{"formula": "wurtzite GaN", "sg": "P63mc", "case": "Si on Ga's site next to a vacancy of N, net spin 1 μB at charge +3 and 0 μB at charge +2, in a metastable form at charge +2", "xc": "r2SCAN", "remark": "one charge is never the lowest (negative U); the pair isn't bound at some charges; one charge would lose its carrier to a band", "ΔQ (+3/+2) [amu^½ Å]": 3.52, "largest single-atom relaxation between charge states +3 and +2 [Å]": 0.23}
{"formula": "zinc-blende Si0.5Ge0.5", "case": "silicon-site nitrogen, atomically ordered alloy, net magnetization 1 μB/cell (q = 0), 0 μB/cell (q = -1), metastable structure at q = -1", "xc": "HSE06", "remark": "the same atoms are lower as another defect", "ΔQ (0/-1) [amu^½ Å]": 0.65, "largest single-atom relaxation between charge states 0 and -1 [Å]": 0.02}